First-principles data

Formula	Space group	System	Theory	Remark	Result
AlH2F adsorbed on Al-terminated γ-TiAl(110)	-	-	detailed balance with unit sticking on RPBE//rev-vdW-DF2	the same calculation in rev-vdW-DF2 missed its lab check on binding energies; a bond is so stretched that an adsorbate may be little more than its pieces	log10 of the desorption rate constant in s⁻¹ (200 °C) 1.3; log10 of the desorption rate constant in s⁻¹ (300 °C) 4.0; log10 of the desorption rate constant in s⁻¹ (400 °C) 5.8
the aqueous cleavage of the Si-O bond of Si(OSiH3)F2-OSiH3 (a cluster model of SiO2) by water (helped by F⁻)	-	3 further explicit waters, etchant at 1 mol/L, associative path	ωB97M-V/SMD//B3LYP-D4	this method missed its lab check	Gibbs energy of the product complex relative to the separated reactants (25 °C) 22.8 kJ/mol
A-type La2O3	-	vacancy–hydrogen defect pair (V_O–H_i), charge -2, spin 3/2, on the O site with 4 La at a mean 2.39 Å, about C3v symmetry, nucleus: O with 4 La at 2.34 to 2.44 Å, 4.62 Å from the atom with the most spin, mean of 3 alike	PBEsol on HSE06 geometries	the ground state is unsure	isotropic ¹⁷O hyperfine coupling a -0.26 MHz; axial ¹⁷O hyperfine coupling b (A∥ = a + 2b) -0.53 MHz; quadrupole coupling eQVzz/h of ¹⁷O -0.65 MHz; net spin on the atom (in its Voronoi cell) 0.030 electrons
InGaZnO4 (amorphous, low density, 5.24 g/cm³)	-	Ga atom (bonded to 4 O; 3.80 Å from the defect) at interstitial H (charge -1; as a hydroxyl; nearest metals Ga at 2.5 Å, In at 2.6 Å, Zn at 2.8 Å, In at 3.0 Å and In at 3.1 Å)	LAK on r2SCAN geometries	such values missed their lab check; a learned potential made the glass; metals trap two of the electrons, and in HSE06 such forms are almost never as stable as charge +1	quadrupole coupling C_Q of ⁷¹Ga 14.2 MHz
monoclinic ZrO2	P21/c, monoclinic	oxygen vacancy (VO), charge +1, spin 1/2, on the O site with 3 Zr at a mean 2.09 Å, about C1 symmetry, nucleus: Zr with 6 O at 2.04 to 2.26 Å, with the most spin	DFT-HSE06	hardly checked against measurements for such a metal; the orbital term is left out, and may be large; the isotropic part lacks core polarization	axial ⁹¹Zr hyperfine coupling b (A∥ = a + 2b) -13.3 MHz
aqueous reaction H3PO4 + Sn(OH)2(CH3)(OSn(OH)3) → Sn(OH)3(OP(O)(OH)2) + Sn(OH)3(CH3)	-	undissociated solutes at 1 mol L⁻¹ in pure water, no explicit solvent molecules	PBE0-D3(BJ)/SMD//B3LYP-D4	checked against only a few measurements	Gibbs energy of reaction at 25 °C -11.0 kJ/mol
gaseous CH3Br	-	at 10 Pa with 100 Pa N2 as the bath gas	unimolecular rate theory on ωB97M(2)//PBE0-D3(BJ)	the same calculation in ωB97M-V missed its lab check on main-group rates	log10 of an upper bound on the total one-step unimolecular decomposition rate in s⁻¹ (100 °C) -28.1; log10 of an upper bound on the total one-step unimolecular decomposition rate in s⁻¹ (200 °C) -19.7; log10 of an upper bound on the total one-step unimolecular decomposition rate in s⁻¹ (300 °C) -14.2; log10 of an upper bound on the total one-step unimolecular decomposition rate in s⁻¹ (400 °C) -10.3
amorphous-phase In2O3	-	O atom (neighbours In at 2.14 Å (which has 5 O), In at 2.16 Å (5 O), In at 2.18 Å (6 O), In at 2.24 Å (5 O)), quenched sample no. 1, free of defects, convolved with a 1 eV broadening function, energies calibrated on the observed peak of ZnO	r2SCAN with half a core hole	not checked against measurements; a learned potential made the glass	peak cross-section of the O K-edge absorption (1st of 4 peaks) 1.08 Mb; peak cross-section of the O K-edge absorption (2nd of 4 peaks) 1.03 Mb; peak cross-section of the O K-edge absorption (3rd of 4 peaks) 0.43 Mb; peak cross-section of the O K-edge absorption (4th of 4 peaks) 0.37 Mb
gaseous CrO2(OH)	-	name: hydroxodioxochromium	B2GP-PLYP-D3(BJ)//ωB97X-D3(BJ)	not checked against measurements	anion vertical detachment energy 2.15 eV
clean Cu(111)	-	surface Cu atom (bonded to 9 Cu, and to Cl of the adsorbate; level with the adsorbate-free surface's top heavy atom; one of 6 alike) beside reacted SO2Cl2 (split into O2S (on Cu) and 2 × Cl (on Cu)), areal coverage of 1.14 per square nanometer	r2SCAN ΔSCF on r2SCAN+rVV10 geometries	its lab check passed, but had no case like this; other products may be lower	core-level Cu 2p3/2 binding energy (from the Fermi level, calibrated to one measured line) 932.58 eV; core-level Cu 2p3/2 binding-energy shift (relative to the substrate's own line) -0.23 eV; initial-state part of the Cu 2p3/2 shift (relative to the substrate's own line) -0.37 eV; final-state (screening) part of the Cu 2p3/2 shift (relative to the substrate's own line) 0.14 eV
aqueous cleavage of the Si-O bond of Si(OH)3-OB(OH)3⁻ (a cluster model of borosilicate glass) by F⁻	-	microsolvated by 3 extra waters, 1 mol/L etchant, associative route	PBE0-D3(BJ)/SMD//B3LYP-D4	this method missed its lab check; continuum solvation is poor at so high a charge	Gibbs energy barrier at 25 °C (largest rise from the reactants or any minimum reached first) 82.4 kJ/mol; log10 of the Eyring rate per bond in s⁻¹ (25 °C, 1 mol/L of etchant) -1.6
gas-phase ion-pair dissociation e⁻ + RuH(CO)4 → Ru(CO)4⁺ + H⁻ + e⁻	-	-	PBE0-D3(BJ)//ωB97X-D3(BJ)	not checked against measurements	thermochemical threshold energy at 0 K 9.18 eV